PBEsol gives a Ga$_{\mathrm{Zn}}$ center in Sr$_{2}$MnZnO$_{2}$S$_{2}$ (space group Cm, No. 8) (1 out of 4) (remark: doubtful) a total spin magnetic moment of the cell of 0.075 μB and a highest spin moment of any atom of 3.533 μB.

PBEsol gives BaCaPb (space group P4/nmm) an elastic modulus C$_{44}$ of 12.51 GPa, a Hill-averaged Poisson ratio of 0.260, a polycrystalline longitudinal sound velocity of 2.911 km/s, a transverse acoustic velocity v$_{T}$ in polycrystalline form of 1.659 km/s and an elastic Debye temperature θ$_{D}$ of 162.9 K.

HSE06 gives BaZn$_{2}$Ga$_{5}$ (space group Immm, No. 71) a density of states within about 0.4 eV of the Fermi energy of 0.238 states/eV per atom.

PBEsol gives a La$_{\mathrm{i}}^{0}$ center in La$_{6}$Al$_{2}$O (space group Fm$\bar{3}$m, No. 225) (36-atom supercell) a density of states within about 0.4 eV of the Fermi energy of 1.054 states/eV per atom.

optPBE-vdW predicts that a (100) slab of Sr$_{2}$HfS$_{4}$ (space group Pbam, No. 55) (t$_{film}$ = 7.3 Å) has an EA of 3.88 eV.

SevenNet-l3i5+D3(BJ) (machine-learned potential) gives a N$_{\mathrm{O}}$ center (6-fold site) in BaTi$_{2}$Nb$_{2}$O$_{6}$ (space group Cmmm, No. 65) (1 out of 18) a substitution energy E$_{sub}$ of 3.53 eV.

r2SCAN predicts that a (100) slab of CaRh$_{2}$Al$_{2}$ (space group P4/nmm, No. 129) (t$_{film}$ = 6.4 Å) has a workfunction of 4.01 eV.

r2SCAN predicts that a Pb$_{\mathrm{Sb}}$ center in a sheet of CoSb$_{2}$O$_{3}$Br$_{2}$ (12.5% Pb doping) (remark: not the ground state) has a total spin magnetic moment of the cell of 13 μB and a highest spin moment of any atom of 2.643 μB.

HSE06 gives a B$_{\mathrm{Se}}^{0}$ center in a sheet of BSe (supercell of 36 atoms, under boron-rich conditions) (remark: doubtful: it includes the strain energy of another functional's geometry) a formation energy of 2.94 eV.

EV93 predicts that a (001) slab of pyroxene-type BiGaO$_{3}$ (t$_{film}$ = 19.8 Å) has an ionization potential (IP) of 4.23 eV.

PBEsol gives SeO$_{3}$ (space group R$\bar{3}$c, No. 167) (remark: doubtful) a directionally averaged hole effective mass (harmonic mean) of 0.539 mₑ.

r2SCAN+D3(BJ)-ATM gives a Rb$_{\mathrm{Sr}}$ center (10-fold site) in Sr$_{3}$TiO$_{5}$ (space group I4/mcm, No. 140) (1 out of 12) a total spin magnetic moment of the cell of 1 μB and a highest spin moment of any atom of 0.270 μB.